r2SCAN+D4, harmonic run on WO3 (R3c) finished: r2SCAN frequency of the lowest optical mode at Γ (negative values denote imaginary frequencies) = 72 cm^-1, max. phonon frequency at q = 0 (r2SCAN, without NAC) = 1070 cm^-1, softest cell-doubling zone-boundary phonon in r2SCAN (imaginary frequencies given as negative) = 57 cm^-1, r²SCAN minimum phonon frequency (negative if imaginary, otherwise set to 0) = 0 cm^-1, ω_max (r2SCAN) = 1070 cm^-1, ⟨ωph⟩ (r2SCAN) = 404 cm^-1